Formula & Space group & System & Method & Remark & Result \\
\hline
trivalent germanium bonded to three other Ge atoms near the Ge(001)/GeO$_{2}$ interface (nitrided GeO$_{2}$) & - & 0.9 Å from interface 2 on the Ge side & HSE06 & one site in one model & net magnetic moment (spin only) in charge state 0 1 μB; shortest interatomic distance from the Ge atom to a bonded neighbor, Ge, charge state 0 2.472 Å; IAO partial charge on Ge (charge state 0) 0.06 e; maximum Hirshfeld spin moment on a single atom (Ge), charge state 0 0.47 μB \\
Ru & P63/mmc & in shear on (0001) along [1-100], other stresses relaxed & PBEsol & - & shear component of the Cauchy stress at an imposed shear strain of 1.4% 2.88 GPa; shear component of the Cauchy stress at an imposed shear strain of 3.5% 7.10 GPa; shear component of the Cauchy stress at an imposed shear strain of 7% 13.4 GPa; shear component of the Cauchy stress at an imposed shear strain of 10.5% 17.5 GPa; shear component of the Cauchy stress at an imposed shear strain of 12.2% 18.5 GPa; shear component of the Cauchy stress at an imposed shear strain of 14% 18.2 GPa \\
otherwise H-terminated 4H-SiC(000-1) & - & reaction Al(CH3)3(g) → Al(CH3)2* + CH3* (dissociative adsorption) at two neighbouring top atoms (bare C and bare C), 0.98 nm² surface cell & r2SCAN+rVV10 & this method missed its lab check on barriers; a spin crossing wasn't calculated; no saddle was found; the barrier from the intact adsorbed state is unknown & forward barrier from the beginning of the reaction path 0.00 eV \\
F/GaN(0001) at θ = 0.75 F per surface Ga & - & surface Ga atom (bonded to 3 N and 2 F; 1.8 Å below the surface's top heavy atom; one of 3 alike) & PBEsol ΔSCF on r2SCAN+rVV10 geometries & its lab check passed, but had no case like this; the slab has an unscreened polarization field; the slab's own field lowers the top's lines by roughly 0.2 eV against the substrate's & gallium 2p3/2 core-electron binding energy shift (ΔCEBE) from the same level in the substrate 0.63 eV \\
amorphous InGaZnO4 of low density (4.75 g/cm³) & - & O atom (bonded to 2 In, 1 Ga and 1 Zn; 3.00 Å from the defect) at interstitial H (charge -1; as H on metal; nearest metals Ga at 1.7 Å, Zn at 1.7 Å, Zn at 3.4 Å, In at 3.6 Å and Zn at 3.6 Å) & LAK on r2SCAN geometries & such values missed their lab check; a learned potential made the glass; usually not the lowest form at this charge & ¹⁷O quadrupolar coupling constant C_Q 2.00 MHz \\
unpassivated silicon (100) in the p(2×2) tilted-dimer structure & - & C atom (in C6H16NSi; bonded to H, 2 C and N; one of 2 alike) of reacted SiH3(NiPr2) (split into C6H16NSi (on Si) and H (on Si)), at a coverage of 0.85/nm² & HSE06 ΔSCF on r2SCAN+rVV10 geometries & its lab check passed, but had no case like this; other products may be lower & BE(C 1s) relative to E$_{vac}$ of the surface prior to adsorption (single-line experimental calibration) 291.41 eV \\
amorphous multicomponent oxide with In, Ga and Zn cations in a mole ratio of 2:2:1 & - & O atom (bonded to 2 In, 1 Ga and 1 Zn at 1.89 to 2.30 Å), non-defective cell, melt-quench realization 5 & r2SCAN with semicore states & such values missed their lab check; a learned potential made the glass; the sign means little, as η is near 1 & ¹⁷O quadrupolar coupling constant C_Q 2.34 MHz \\
indium mononitride (InN) & - & vacancy on the N sublattice, defect charge +3, conc. 1E20 cm-3, w/o free-carrier scattering, directional avg. & PBEsol (partly with r2SCAN force constants) + T-matrix and Boltzmann transport & the same calculation in r2SCAN missed its lab check on dopants that give free carriers; the defect's scattering is probably a little low; the host's gap nearly or wholly closes in this functional; a lower structure may have been missed; this charge state may not be the stable one & phononic thermal conductivity k$_{ph}$ at 200 K 49.9 W/(m K); phononic thermal conductivity k$_{ph}$ at 400 K 31.1 W/(m K); phononic thermal conductivity k$_{ph}$ at 600 K 23.1 W/(m K) \\
pristine (0001) facet of α-phase Al$_{2}$O$_{3}$ & - & N atom (in C2H6N; bonded to 2 C, and to Al of the surface) of reacted Ta(NMe2)5 (split into C8H24N4Ta (on Al and O) and C2H6N (on Al)), at a coverage of 0.73/nm² & r2SCAN+rVV10 & other products may be lower & N–C bond length 1.44 Å; N–Al bond length to the surface 1.84 Å; vertical position with respect to the top non-H surface atom prior to adsorption 2.3 Å \\
step in which adsorbed NH$_{3}$ and adsorbed Cl react to give adsorbed NH$_{2}$ and adsorbed HCl on Mo(111) & - & - & RPBE//rev-vdW-DF2 & freeing the products takes more than this barrier; a reactant or product has no intact minimum & activation energy relative to the separately adsorbed reactants 1.79 eV \\
the gas-phase dissociation Co(EtCp)H → Co(EtCp) + H & - & - & PBE0-D3(BJ)//ωB97X-D3(BJ) & not checked against measurements & bond dissociation energy D_0 3.00 eV \\
reaction ZnH(CF$_{3}$)(g) + e⁻ → ZnH(g) + CF$_{3}$⁻(g) & - & - & B2GP-PLYP-D3(BJ)//ωB97X-D3(BJ) & not checked against measurements & thermodynamic energy threshold E$_{thr}$ at 0 K 1.44 eV \\